Crystal, Case, Functional, Remark, Solute contribution to the specific grain boundary resistance [fΩ m²], AR [fΩ m²], Mean electron reflectance [%], Specific Landauer conductance (per unit area) [×10¹⁵ S/m²]
Ru at the Σ5 (001) twist grain boundary in fcc Ir, "substituting for Ir, 2.71 solute atoms per nm²", LAK + Landauer transport, the same calculation in r2SCAN missed its lab check on pure metals' clean boundaries; may not be converged, 0.027, 0.650, 56.4, 0.8681